| Crystal | System | Functional | Remark | Result |
|---|---|---|---|---|
| Si_Mo at the (103)[010] symmetric tilt grain boundary in C11b MoSi2 | one antisite atom per 0.99 nm² | DFT (r2SCAN) | not checked against measurements | free-surface segregation energy from a substitutional site in bulk MoSi2 (negative if bound) (antisite atom at its most stable site on either fracture surface) -4.26 eV |
| B-on-Si substitution at the tetragonal-MoSi2(110)/wurtzite-AlN(000-1) coincidence interface, N-terminated on the AlN side | one solute atom per 0.71 nm², matched at 4:9 surface cells, rotated by 0.1°, AlN strained by -2.8% and -3.1% | DFT (r2SCAN) | not checked against measurements; an idealized interface, with no sites tried inside the AlN; the fracture surfaces are metastable; the conductor would break within itself first | free-surface segregation energy from a substitutional site in bulk MoSi2 (negative if bound) (solute on the MoSi2 fracture surface) -1.48 eV |